Computed values

We ran r²SCAN on the (110) ordered ZrIn₀.₅Al₀.₅ surface (P4/mmm, tetragonal) (4.3 Å film) and found that its workfunction is 3.68 eV.
When the (001) WNbB surface (Cmcm, orthorhombic) (4.7 Å film) is calculated with HSE, the density of states N(E) averaged over approximately EF ± 0.2 eV is 0.292 states/eV per atom.
We ran r²SCAN on Ga on the Ni site (GaNi) (site 4 of 4) in Ni₄CoFe₃ (R3m, rhombohedral) (6.25% Ga) and found that its density of states N(E) averaged over approximately EF ± 0.4 eV is 0.858 states/eV per atom, its DOS spin polarization near EF is -66.24 %, its total magnetic moment per cell is 50.78 Bohr magnetons and its maximum atom-resolved spin moment is 2.936 Bohr magnetons.
We ran r2SCAN+D3(BJ)-ATM on the (100) B₂NP surface (Pmn2₁, orthorhombic) (7.2 Å film) and found that its surface formation energy is 0.38 J m-2.